r2SCAN+rVV10//rev-vdW-DF2 gives SiI3(ads) → SiI2(ads) + I(ads) on NiSi(010) (Ni/Si termination, b < a < c) (remark: the same calculation in rev-vdW-DF2 missed its lab check; an adsorbate has partly split) a forward activation barrier from the adsorbed reactant of 0.11 eV.
RPBE//rev-vdW-DF2 gives the dissociation of adsorbed SiFI into adsorbed SiI and F on the Si/Ti-terminated Ti5Si3(0001) surface (remark: the program warned about an electronic state; the barrier may be too low, as DFT didn't follow the whole path) a forward activation barrier from the adsorbed reactant of 0.28 eV.
RPBE//rev-vdW-DF2 predicts that RuCl2(CO)3(ads) → RuCl(CO)3(ads) + Cl(ads) on Ru(0001) at a C2H5 precoverage of 3.9 nm⁻² (slab cell with a surface area of 1.02 nm²) (remark: the saddle has no imaginary mode on a rigid slab; the layer rearranges into a higher form than its reference, and a lower one may exist) has a forward activation barrier from the adsorbed reactant of 0.38 eV, a TS energy vs. gas-phase reactant of -0.97 eV and a ΔEa,app (covered − clean), with gas-phase reference states of 1.72 eV.
optB88-vdW//rev-vdW-DF2 gives the reaction COOH* → CO* + OH* on Hf/N-terminated HfN(100) (remark: the same calculation in rev-vdW-DF2 missed its lab check) a forward activation barrier from the adsorbed reactant of 0.40 eV.
RPBE//rev-vdW-DF2 gives Rh(c-CCHCHCHCH)* → Rh* + c-CCHCHCHCH* on Rh(100) (remark: an adsorbate's ring lies on the surface, and has nearly left its metal; the saddle has no imaginary mode on a rigid slab) a forward activation barrier from the adsorbed reactant of 0.50 eV.
RPBE//rev-vdW-DF2 gives the reaction SiH3CH3* → CH3* + SiH3* on Si-terminated NiSi2(111) precovered with 15.6 Ni per nm² (1.15 nm² cell) a forward activation barrier from the adsorbed reactant of 0.91 eV, a transition-state energy relative to the separately adsorbed products of 0.53 eV and a TS energy vs. gas-phase reactant of 0.05 eV.
RPBE//rev-vdW-DF2 predicts that the reaction Ru(acac)* → Ru* + acac* on Al/Ru-terminated RuAl(110) (acac: acetylacetonate) has a forward activation barrier from the adsorbed reactant of 0.69 eV.
rev-vdW-DF2 gives the reaction AlI3* → AlI2* + I* on Al-terminated γ-TiAl(110) precovered with 17.5 F per nm² (slab cell with a surface area of 1.37 nm²) (remark: this method missed its lab check on clean surfaces' barriers; the surface itself rearranges; the layer rearranges into a higher form than its reference, and a lower one may exist; it may split as it lands; the layer has a lower arrangement that the search missed; the layer rearranges into a lower form than its reference; the search may have missed a lower arrangement of the layer; may include a further rebuilding of the surface; the path may rise further; only an estimate, as no saddle converged) a forward activation barrier from the adsorbed reactant of 0.38 eV.